Calculated properties

Cu2CdSnTeSe3 (space group Cm) by r2SCAN → shear modulus 21 GPa, Young's modulus E 57 GPa
monoclinic SiTeS (space group P2₁/c, monoclinic) by G₀W₀@r²SCAN → computed G0W0 band gap 2.70 eV
SmMgPt (space group P-62m) by RPBE (remark: −0.91 eV on another face) → NH₂ adsorption energy using the revised PBE functional of Hammer, Hansen and Nørskov -1.16 eV
tetragonal ZnNi₁₂Cr₃ (space group P4/mmm, tetragonal) by PBEsol (remark: the magnetic order is undecided) → largest atomic magnetic moment 1.99 μ_B, magnetic polarization J 0.32 T, absolute value of the spin polarization at EF 78 %, energy of the lowest non-ferromagnetic order relative to the ferromagnetic state 0.0 meV per magnetic atom
Nb6Si5 (space group Ibam) by r2SCAN → mean atomic volume 15.7 Å3/atom
trigonal Ba₃Si₆O₁₂N₂ (space group P3̄, trigonal) by HSE06 → net magnetic moment μ 0.00 Bohr magnetons per atom
Zn5Te4S (space group Imm2) by HSE06 → mean atomic volume 27.1 Å3/atom
(102)-oriented tetragonal Zr₂Hf₃Si₄ surface (space group P4₁2₁2, tetragonal) by r2SCAN → E_surf 2.17 J/m^2
cubic Mn₂ZnSe₄ (space group Fd3̄m, cubic) by r2SCAN → D_calc 5.39 g/cc, energy relative to the most stable decomposition products 33 meV/atom, atomisation energy per atom 3.35 eV per atom, DOS at EF 0.39 per eV per atom
(112̄0)-oriented rhombohedral Cu₅Y₁₈KSi₆S₄₂ surface (space group R3, rhombohedral) by r2SCAN (remark: perhaps lowered by a distortion) → E_surf 0.67 J/m^2
Y4InN3 (space group P63/mmc), (21-30) surface by r2SCAN → work function 2.50 eV
CaPd6BAs (space group F-43m) by r2SCAN → mean atomic volume 15.3 Å3/atom
orthorhombic Ti₂RaO₅ (space group Pnma, orthorhombic) by HSEsol → computed Eg (direct) 4.81 eV, D_calc 6.08 g/cc, energy relative to the most stable decomposition products -6 meV/atom
orthorhombic Ti₅Si₄ (space group Pnma, orthorhombic) by PBEsol → net magnetic moment μ 0.00 Bohr magnetons per atom
monoclinic ordered CuInTe₀.₅S₁.₅ (space group C2, monoclinic), interstitial H by the study of a defect (r²SCAN, against HSE06's band edges) → defect formation enthalpy at mid-gap EF under the growth conditions most favourable to the defect 1.35 eV
YCuO3 (space group Pnma) by r2SCAN → mean atomic volume 11.2 Å3/atom